PBEsol predicts that tetragonal zirconium monosulfide in P4/nmm ((001) in-plane biaxial strain of +2%) (remark: doubtful) has an average Fermi velocity of 5.633 10⁵ m/s and a total energy per atom referenced to zero strain of 12.89 meV/atom.
HSE06 predicts that rhombohedral SnLu2Se in R-3m has an electronic density of states near the Fermi level (within about 0.2 eV) of 0.306 states/eV per atom and an average Fermi velocity of 5.675 10⁵ m/s.
PBEsol+DMFT gives tetragonal Zn4FeMn in P4/mmm (uniaxial strain ε = +1.6% along [100]) a largest screened d-shell local moment in the paramagnetic phase of 3.196 μB and a largest instantaneous d-electron local moment of 3.401 μB.
PBEsol predicts that rhombohedral Mo4Nb in R-3m (remark: without LO-TO splitting) has a highest optical phonon frequency at Γ of 251 cm^-1.
PBEsol gives cubic RhAsTe in P213 a mean atomic volume of 20 Å^3/atom.
HSE06 gives monoclinic BaHOAt in C2/m an average bond length from Ba to its 3 closest atoms of 2.635 Å.
SCAN gives Bi3Sb2Se in P-3m1 a ΔHf of 0.0 eV/atom.
LAK gives YAlWO6 in P312 (remark: doubtful: it includes the strain energy of another functional's geometry) a ΔHf of -3.1 eV/atom.
r2SCAN gives rhombohedral ZnSrC2O6 in R-3 ((10-10) in-plane biaxial strain of +1.5%) a total energy per atom referenced to zero strain of 2.018 meV/atom and an average in-plane stress (σxx + σyy)/2 (tensile > 0) of 1.846 GPa.
r2SCAN predicts that cubic tricopper nitride has an a of 3.787 Å, a ρ of 6.255 g/cm^3 and an average nearest-neighbor distance of 1.894 Å. Experimentally, it has a = 3.8 Å (cubic) and a density of 5.84 g/cm³ (298 K).
r2SCAN predicts that rhombohedral Au3Cd2Si in R-3m has a ρ of 12.67 g/cm^3, an average nearest-neighbor distance of 2.702 Å, an a of 5.668 Å, a c-axis length of 11.93 Å and a ⟨dNN⟩ (Au site, 12-fold coordination) of 2.937 Å.
r2SCAN predicts that YSi2NbO8 in I-4 has a directional harmonic mean hole mass ⟨1/mh*⟩⁻¹ of 1.589 m_0.
TASK predicts that tetragonal CuNa2RbO2 in I4/mmm (remark: doubtful) has a CBM effective mass of 0.86 m_0.
PBEsol gives cubic lithium hexafluoroarsenate(V) in Fm-3m (cell parameters taken from LiPF6) a minimum optical phonon frequency ω_min at the Γ point (imaginary modes negative) of -91.28 cm^-1.
HISS+SOC gives trigonal As5P3 in P3m1 (uniaxial strain ε = +3% along [11-20]) an electronic density of states near the Fermi level (within about 0.2 eV) of 0.057 states/eV per atom.
r2SCAN predicts that tetragonal InZrHf in P4/nmm has a ΔHf of -0.2 eV/atom.
PBEsol predicts that monoclinic Al2Ag2Se3Te in C2 ((001) in-plane biaxial strain of -3%) has a total energy per atom referenced to zero strain of 9.848 meV/atom and an average in-plane stress (σxx + σyy)/2 (tensile > 0) of -2.042 GPa.
rSCAN gives orthorhombic Ti2NbHfN4 in Cmmm (remark: doubtful: it includes the strain energy of another functional's geometry) a ΔHf of -1.7 eV/atom.
r2SCAN gives trigonal LaLiTe2 in P-3m1 a CBM effective mass of 0.58 m_0.
HISS predicts that tetragonal Mg4CsPAs2 in P4/mmm (remark: without LO-TO splitting) has a highest optical phonon frequency at Γ of 330 cm^-1.
r2SCAN gives monoclinic ZrY2C3 in C2/m a mean atomic volume of 15 Å^3/atom.
PBEsol predicts that orthorhombic SnAgY2 in Amm2 has a minimum optical phonon frequency ω_min at the Γ point (imaginary modes negative) of 75.49 cm^-1, a λe-ph of 0.267 and an electronic MFP λe (T = 300 K) of 4.940 nm.
PBEsol gives rhombohedral CuCo3W2 in R-3m a magnetization M of 0.2 Bohr magnetons per atom.
r2SCAN gives cubic ZnMgSi in F-43m (cell parameters taken from MgZnGa) (remark: without LO-TO splitting) a highest optical phonon frequency at Γ of 229 cm^-1.